HBr adsorbed at the bare (001) face of β-Mo$_2$N, coverage 0.69 per nm², intact by r2SCAN+rVV10 (remark: the surface is metastable, as it has a lower form; at best metastable, as a reacted form is lower in r2SCAN+rVV10) => shortest Br-Mo bond length between adsorbate and surface 2.75 Å, largest Δr(Br–H) upon adsorption 0.027 Å